First-principles data

gaseous MoO, name: molybdenum monoxide
functional: CCSD(T)//ωB97X-D3(BJ)
remark: a ground state's spin is unsure
adiabatic ionization energy: 7.41 eV

F-covered monoclinic HfO2(-111), 18.3 F atoms/nm², ligand transfer F* + AlCl(CH3)2 → CH3* + AlFCl(CH3), which hands CH3 to a top Hf atom (originally bonded to 5 F and 3 O; already with 1 CH3 in place of as many F), 1.31 nm² cell
functional: transition-state theory on HSE06-D3(BJ)//r2SCAN+rVV10
remark: r2SCAN+rVV10 missed its lab check on barriers; a higher saddle may lie on the way; a lower path may exist; a surface atom is also pulled from its site; the barrier may be largely the molecule's release from another site; the products lie above the transition state; the starting surface has a lower form; the surface is metastable, as it has a lower form
log10 of the rate per vacant site in s⁻¹ for barrier crossing from the gas phase, 1 Torr and 350 °C: 0.8
log10 of the first-order rate constant in s⁻¹ for reaction of the adsorbed reactant at 150 °C: -3.8
log10 of the first-order rate constant in s⁻¹ for reaction of the adsorbed reactant at 250 °C: -0.7
log10 of the first-order rate constant in s⁻¹ for reaction of the adsorbed reactant at 350 °C: 1.4

(0001) face of ruthenium with 25% of its hcp hollows filled by oxygen in a 2×2 superstructure, surface Ru atom (bonded to 9 Ru, and to S of the adsorbate; 1.1 Å below the adsorbate-free surface's top heavy atom) beside intact adsorbed BuSH, coverage 0.99 per nm²
functional: r2SCAN on r2SCAN+rVV10 geometries
atoms-in-molecules (AIM) charge on Ru in the ground state: 0.04 e
final-state partial charge on Ru from Bader analysis, including the charge of the core hole: -0.25 e

unsupported 6-cation-layer Hf0.5Zr0.5O2 (101) slab cleaved from the tetragonal P42/nmc phase, indexed on a 3.6 × 3.6 × 5.2 Å cell, Hf and Zr in alternate planes, with 2 H2O taken up on each face per 45 Å² cell
functional: LDA on r2SCAN+rVV10 geometries
remark: the same calculation in r2SCAN+rVV10 missed its lab check
surface formation energy (mean of both faces, relative to the crystal and free H2O at 0 K): 0.3 J/m^2
mean H2O uptake energy per molecule, relative to the adsorbate-free film (negative if downhill): -1.613 eV

O-covered TiN(111) (1 ML O in the sites the next N layer would occupy), 1/3 of the O carrying H, reaction Mo(CO)6 → Mo(CO)5* + CO, 0.93 nm² cell
functional: rev-vdW-DF2//r2SCAN+rVV10
remark: r2SCAN+rVV10 missed its lab check on barriers; the saddle may be that of another motion
barrier height measured from the adsorbed state: 1.37 eV
apparent activation energy relative to the separated reactants: 0.92 eV

3-layer stack of α-In2Se3 (fourfold side down) in AbBcA BaAcB AbBcA stacking, sites lettered from the bottom, anions in capitals
functional: rev-vdW-DF2 with spin-orbit coupling
remark: not checked against measurements; rough, as the gap is nearly or fully closed
mean electrostatic potential at the atomic positions in layer 2 referenced to that in layer 1 (bottom layer counted first): -634.3 mV
mean electrostatic potential at the atomic positions in layer 3 referenced to that in layer 2 (bottom layer counted first): -589.9 mV

non-crystalline SiO2 with 4.1 surface OH groups per square nanometer, reaction [C2H3O2]* + Mo(CO)6 → [C2H3O2]Mo(CO)5* + CO at a full inhibitor layer of acetic acid (bound by AcOH + OH* → C2H3O2* + H2O; 3.4 per nm²), less one molecule per cell,, 1.45 nm² cell, gas at 10 Pa
functional: transition-state theory on r2SCAN+rVV10
remark: not checked against measurements; one patch of a glass that a learned potential made; the slab has a lower form; with estimated vibrations
common logarithm of the net per-site reaction rate in s⁻¹ at 150 °C, competition from other reactions ignored: -9.8
common logarithm of the net per-site reaction rate in s⁻¹ at 250 °C, competition from other reactions ignored: -7.8
common logarithm of the net per-site reaction rate in s⁻¹ at 350 °C, competition from other reactions ignored: -6.4

a-InGaZnO (In:Ga:Zn = 5:1:3), In atom (bonded to 5 O; to 6 O without the defect; 3.77 Å from the defect) at interstitial H (charge -1; as a hydroxyl; nearest metals Ga at 2.4 Å, Ga at 2.6 Å, Zn at 2.6 Å, In at 2.7 Å and In at 2.8 Å)
functional: HSE06 on r2SCAN geometries
remark: such values missed their lab check, which had only other elements; a learned potential made the glass; it may ionize in a larger cell; metals trap two of the electrons, and in HSE06 such forms are almost never as stable as charge +1; includes a lasting rearrangement of the glass; the sign means little, as η is near 1
quadrupole coupling constant C_Q of ¹¹⁵In: -186 MHz

layered hexagonal Al0.67Sc0.33N (layers constrained to be planar) doped with 12.5% Be on the cation sublattice and charge-compensated by 4.17% vacancies on the N sublattice, stress-free, one quasi-random Al26Sc16Be6N46 cell
functional: r2SCAN+rVV10
remark: not checked against measurements
lattice parameter a: 3.405 Å
cell length c: 4.303 Å

HfCl4 adsorbed on bare Cu(100), coverage 0.99 per nm², intact
functional: r2SCAN+rVV10
remark: this method missed its lab check
adsorption energy (negative if bound): -1.71 eV

dissociation of adsorbed CH3CHC into CH2CHC* and H* on Al-terminated θ-CuAl2(001)
functional: harmonic transition-state theory on rev-vdW-DF2
remark: this method missed its lab check on barriers
200 °C forward rate constant, log10(k/s⁻¹): 3.4
300 °C forward rate constant, log10(k/s⁻¹): 5.0
400 °C forward rate constant, log10(k/s⁻¹): 6.2
lg(k_rev/s⁻¹) at 300 °C, site-normalised, unit coverages: 6.1

gas-phase dissociation MgH(vinyl)⁺ → Mg(vinyl) + H⁺
functional: ωB97M-V//ωB97X-D3(BJ)
remark: not checked against measurements
E_diss at 0 K: 7.96 eV

O2 molecule at an interstitial site in amorphous InGaZnO with an In:Ga:Zn ratio of 2:1:2, at a site beside a void where it rests at charge 0 as a triplet O2 molecule, with O bonded to Zn at 2.35 Å, and O bonded to In at 2.56 Å, Fermi level at the conduction band minimum, against O2 gas
functional: HISS
remark: a learned potential made the glass; not checked against measurements, and a related check on crystals missed; without dispersion; one site in one model
E_f (q = 0): 1.31 eV
E_f (q = -1): 0.34 eV
E_f (q = -2): -0.49 eV

Nb3Te4 (P63/m, no. 176), r2SCAN structure
functional: HSE06 + Boltzmann transport with a constant mean free path
remark: not checked against measurements; without dispersion, so weakly bound layers or chains may lie too far apart
orbital contribution to the transverse MR ratio (3-axis avg., B·λ = 100 T·nm): 2.1 %
orbital contribution to the transverse MR ratio (3-axis avg., B·λ = 1000 T·nm): 88 %
ordinary (orbital) longitudinal magnetoresistance averaged over three axes at a field–mean-free-path product of 100 T nm: 1.3 %
ordinary (orbital) longitudinal magnetoresistance averaged over three axes at a field–mean-free-path product of 1000 T nm: 44 %

Os (P63/mmc), free-standing 0.63 nm diameter [2-1-10] nanowire, 6 atoms per repeat
functional: r2SCAN
remark: its moments are unsure; another spin state competes
density of states at the Fermi level: 1.01 states/(eV atom)

gas-phase dissociative ionization e⁻ + GaMe2(CF3) → GaMe(CF3) + CH3⁺ + 2 e⁻
functional: ωB97M-V//ωB97X-D3(BJ)
remark: not checked against measurements
0 K thermochemical threshold energy: 13.01 eV

ZrTiAs (I4/mmm), r2SCAN structure
functional: r2SCAN + Boltzmann transport with a constant relaxation time
remark: this method missed its lab check on Hall coefficients for a constant mean free path; so anisotropic that a polycrystal's value can lie far from the mean
ordinary Hall coefficient R0 at 295 K in a weak field parallel to a (negative for electron-like carriers): 18.2 ×10⁻¹⁰ m³/C
low-field ordinary Hall coeff. (295 K, B ∥ c, n-type negative): 1.35 ×10⁻¹⁰ m³/C
directional mean of the ordinary Hall coefficient for ωcτ ≪ 1 at 295 K (RH < 0 for electrons): 12.6 ×10⁻¹⁰ m³/C

wurtzite GaN (P63mc), Fe on Ga's site, charge -1, spin 2, about Cs symmetry, nucleus: Fe with 4 N at 2.03 to 2.06 Å, part of the defect and with the most spin
functional: HSE06
remark: transition-metal guests' couplings missed their lab check; the orbital term is left out, and may be large
isotropic component of the ⁵⁷Fe A tensor: -14.4 MHz
anisotropic ⁵⁷Fe hyperfine coupling constant b (A∥ = a + 2b): 5.76 MHz

the gas-phase ligand exchange Co(CH2CHCH2)(CO)3 + BH3 → CoH(CO)3 + BH2CH2CHCH2
functional: r2SCAN-D4//ωB97X-D3(BJ)
remark: not checked against measurements
enthalpy of the singlet transition state for step 1 of 2 relative to the separated reactants at 298 K: 52.6 kJ mol⁻¹

MoSi2 (I4/mmm, no. 139), C11b structure, in biaxial tension in (100), equal strains in the plane, free along its normal
functional: r2SCAN
remark: not checked against measurements; in r2SCAN an instability sets in before the peak
theoretical biaxial strength at the first true-stress peak: 31.8 GPa
nominal equibiaxial strain at the stress maximum: 12 %
ideal strength normalized by the biaxial modulus: 0.061

hydroxylated α-Al2O3(0001), with 15.3 bridging OH per nm², after adsorbing 5.8 HCl per nm², 1.37 nm² cell
functional: r2SCAN+rVV10
average Bader charge, before surface modification, on surface O atoms that receive 1 added H: -1.49 e
q_O from Bader analysis, averaged over surface O with 1 bonded added H, after modification: -1.42 e
average initial length of the O–Al back bonds left unbroken by the modification, for surface O atoms that bond to 1 added H: 1.874 Å
⟨d(O–Al)⟩ of the intact back bonds after modification for surface O bonded to 1 of the added H atoms: 1.994 Å

polar Pca2₁ HfO2 containing Eu on 12.5% of cation sites together with compensating O-site vacancies on 3.12% of O sites, stress-free, one quasi-random Hf28Eu4O62 cell
functional: r2SCAN
average low-frequency dielectric constant at constant strain: 22.6
static dielectric constant for E ∥ a (long axis), clamped cell: 19.8
εb at fixed strain (static): 23.3
static dielectric tensor component ε33 at fixed strain, with 3 along the polar axis c: 24.6

SiBCN (amorphous, 8 at% H, model formula Si28B24N54C8H10), reaction B-N + NH3 → B-NH2 + H-N of one molecule with one B-N bond, at one 1.51 Å bond picked for a low product, with the attacked B bonded to 3 N, and the leaving N to 1 B and 2 Si at angles of 96° and 105° to the bond
functional: r2SCAN+rVV10
remark: the glass is a bond-switching model; this glass's gap and easiest reactions may be those of defects
zero-point energy correction to the pre-reaction complex energy (relative to the free gas and the empty glass): 0.06 eV
ZPE(products) − ZPE(free reactant molecule) − ZPE(empty glass): 0.13 eV

gaseous Co(MeCp)2⁻, triplet, anion of: bis(methylcyclopentadienyl)cobalt
functional: ωB97X-D3(BJ)
zero-point vibrational energy (ZPVE): 5.974 eV

reaction SF4Br(g) → SF4(g) + Br(g)
functional: B2GP-PLYP-D3(BJ)//ωB97X-D3(BJ)
remark: not checked against measurements; a species has a lower, rearranged form; the neutral has a lower form
BDE(0 K): -0.78 eV

H-transfer step from adsorbed CH2CCCCH to the Mo(110) surface, CH2CCCCH* → CHCCCCH* + H*
functional: harmonic transition-state theory on optB88-vdW//rev-vdW-DF2
remark: the same calculation in rev-vdW-DF2 missed its lab check on barriers
200 °C forward rate constant, log10(k/s⁻¹): 7.0
300 °C forward rate constant, log10(k/s⁻¹): 8.0
400 °C forward rate constant, log10(k/s⁻¹): 8.7
lg(k_rev/s⁻¹) at 300 °C, site-normalised, unit coverages: 4.1

methylated silica glass (SiCOH) with three Si atoms for every two methyl groups (simulation cell Si27C18O45H54), one Cl2 molecule
functional: transition-state theory on r2SCAN on r2SCAN+rVV10 geometries
remark: not checked against measurements; the glass is a bond-switching model; for the intact gas, which may also react with the glass; uncertain by an order of magnitude or more; a real film may be far more permeable; in some cells a lower path may be missing, or the top is approximate, as no saddle converged, or what the saddle joins is unconfirmed
dilute-gas permeability at 200 °C (log10 of the value in mol/(m s Pa), median of 5 cells): -23.6
dilute-gas permeability at 400 °C (log10 of the value in mol/(m s Pa), median of 5 cells): -21.1

one Ir atom on a free-standing octahedral (1T) PtS2 monolayer missing one S atom from the upper face and a nearest S atom from the lower face
functional: RPBE on r2SCAN+rVV10 geometries
remark: the same calculation in r2SCAN+rVV10 missed its lab check; the empty opening is metastable; a lower state that displaces an atom of the sheet isn't counted
depth of the deepest binding site below the free-atom energy (positive if bound): 4.29 eV
energy at the most stable site relative to an adatom on the pristine sheet: -1.41 eV

gaseous Sn(O)Me⁺, singlet, rearranged, cation of: methyloxotin
functional: ωB97X-D3(BJ)
Hirshfeld atomic charge of Sn: 1.03 e
Hirshfeld atomic charge of O: -0.28 e

Si(100)-2×1 with the dangling bond of every dimer atom saturated by one H, etch step (*Si)2(*SiH)SiH + HCl(g) → (*Si)2SiHCl + *SiH2 (HCl breaking the Si-Si dimer bond; doped with As; As in place of a subsurface Si, two bonds from the site), 1.18 nm² cell
functional: HSE06-D3(BJ)//r2SCAN+rVV10
remark: r2SCAN+rVV10 missed its lab check on barriers; a state is metallic, and so sensitive to the k-mesh; for very heavy doping, and the dopant's effect is uncertain by about 0.1 eV; its electronic state is in doubt
barrier height ΔE‡ above the adsorbed pre-reaction complex: 1.30 eV
ETS (relative to separated reactants): 1.12 eV
backward activation energy Ea,b: 1.92 eV
overall forward barrier (maximum energy rise between any two states in reaction order): 1.30 eV

reactant complex (RC) for the addition reaction MoOCl4 + N2H4 → Mo(NH2NH)(OH)Cl4 in the gas phase, singlet
functional: r2SCAN-D4//ωB97X-D3(BJ)
remark: not checked against measurements
enthalpy at 298 K with respect to the infinitely separated reactants: -90.1 kJ mol⁻¹

a-InGaZnO (In:Ga:Zn = 1:3:2), O atom (neighbours Ga at 1.84 Å (which has 3 O), Zn at 1.94 Å (4 O), In at 2.07 Å (5 O); 2.95 Å from the defect) at an O vacancy holding one H (charge 0; as H on metal; the missing O was bonded to 3 Ga; nearest metals Ga at 1.8 Å, Ga at 1.8 Å, Ga at 2.0 Å, Ga at 3.5 Å and Zn at 3.5 Å)
functional: LAK on r2SCAN geometries
remark: a learned potential made the glass; it may ionize in a larger cell; this form is never the stable one in HSE06
s-like net spin within the atom's PAW radius: 0.006 electrons
p component of the local spin magnetization in the PAW sphere: 0.045 electrons